Simulation summary

ordered WSe0.75Te1.25 (space group P3m1), (0001) biaxial strain, ε∥ = +1.6%, ε⊥ = 0 by DFT-PBE -> calculated Eg 0.51 eV
Cd3GeIn2O8 (space group Cm) by mBJ -> calculated Eg 2.15 eV
NbO6TaZr (space group P3m1) by DFT (LDA) -> calculated Eg 0.00 eV
C2NbTl (space group P63mc) by DFT-PBEsol -> calculated Eg 0.23 eV
IrPt3 (space group P4/mmm), +3.6% shear strain between [100] and [001] by WC -> calculated Eg 0.00 eV
δ-WN (space group P-6m2), -1.5% biaxial strain in the (11-20) plane by DFT-PBE -> calculated Eg 0.00 eV
Te2W, 2D sheet by HSEsol (remark: doubtful: the step to a band edge, which was taken from another method's bands, may not hold here) -> calculated Eg 1.74 eV
CoCu5Sn6 (space group P-3m1), uniaxially strained by +2% along [1-100] by r2SCAN+rVV10 -> calculated Eg 0.00 eV